First-principles data

compound & symmetry & functional & net spin moment [μB/atom] \\
\hline
monoclinic NaLiMg$_3$W$_5$N$_{10}$ & #6 & r²SCAN & 0.00 \\